## Ti2O3(C4O4) [Cmmm]
r²SCAN+rVV10 results
net moment: 0.00 μB per atom

## AlKSi₂O₆ [C2]
r2SCAN results
net moment: 0.00 μB per atom

## aluminium bromide (AlBr₃) [R-3]
HSE06+D3 results
net moment: 0.00 μB per atom

## Hg(NH2)Cl [Pmma]
r²SCAN+D3 results
net moment: 0.00 μB per atom

## Be4IBrF6 [Cm]
PBE results
net moment: 0.00 μB per atom

## Rb₂NaYB₂O₆ [P-3m1]
HSE06 results
net moment: 0.00 μB per atom

## GaCuGe₂P₄ [I-4]
HSE06 results
net moment: 0.00 μB per atom

## Zr₃C₂ [Fddd]
r2SCAN results
net moment: 0.00 μB per atom

## ThPO [P-3m1]
r2SCAN results
net moment: 0.00 μB per atom

## AlBr₂F [Immm]
r²SCAN+rVV10 results
net moment: 0.00 μB per atom

## Hf3Ta3CoTe2 [P-62m]
r²SCAN+rVV10 results
net moment: 0.00 μB per atom

## SrLi₂GeS₄ [I-42m]
r2SCAN results
net moment: 0.00 μB per atom

## FeTh₂Y₂C₃ [Immm]
r2SCAN results
net moment: 0.00 μB per atom

## CaSn3S4 [Cmc21]
r²SCAN+rVV10 results
net moment: 0.00 μB per atom

## ordered Mg₀.₇₅Zn₀.₂₅Te [I-42m]
r²SCAN+rVV10 results
net moment: 0.00 μB per atom

## NiAs-type SnAu
r2SCAN results
net moment: 0.00 μB per atom